Zn diffusion along the (11-21)[1-100] symmetric tilt grain boundary in hcp Ru was studied in RPBE (remark: the same calculation in r2SCAN missed its lab check), where its Q = E_f + E_m along [1-100] (E_f = 0 if no defect must form) equals 2.99 eV, its Q = E_f + E_m along [11-2-6] (E_f = 0 if no defect must form) equals 2.99 eV, its activation energy in the easiest direction minus the bulk value equals -1.42 eV and its Q_gb,min − Q_bulk + E_seg equals -1.97 eV.